DFT results

## LaYGeI2 (space group R3m)
PBE+D3(BJ) results
remark: doubtful: the gap is so narrow that the bands may be inverted
harmonic mean of the directional hole effective masses: 0.583 m0

## ZrSn2S6 (space group C2/m), sheet, 1 layer
rev-vdW-DF2 results
harmonic mean of the directional hole effective masses: 0.381 m0

## ordered LiGa₀.₅Al₀.₅O₂ (space group C2/m)
DFT-PBE results
harmonic mean of the directional hole effective masses: 1.176 m0

## 3R-MoSe₂, 2D sheet, 3 layers
PBE+D3(BJ) results
harmonic mean of the directional hole effective masses: 0.952 m0

## Sb2Te3 (space group R-3m), sheet, 3 layers
PBE+D3(BJ) results
remark: doubtful: the gap is so narrow that the bands may be inverted
harmonic mean of the directional hole effective masses: 0.245 m0

## SnBiSbTe₄ (space group R3m)
rev-vdW-DF2 results
remark: doubtful: the gap is so narrow that the bands may be inverted
harmonic mean of the directional hole effective masses: 0.071 m0

## MgZn3Sn2Si2N8 (space group C2)
vdW-DF2 results
harmonic mean of the directional hole effective masses: 1.229 m0

## Hg₂GeO₄ (space group Fddd), 2D sheet, 1 layer
PBE+D3 results
harmonic mean of the directional hole effective masses: 6.127 m0